Calculated properties

compound, space group, system, theory, lattice constant a [Å], lattice constant c [Å], mean distance from the doped site to its 8 nearest neighbours [Å], change in volume per atom [%]
hexagonal YCu2Al3, P6/mmm, "substitutional zinc on the aluminum site (ZnAl), substitution level 1/18", r2SCAN meta-GGA, 5.304, 4.034, 2.574, -0.316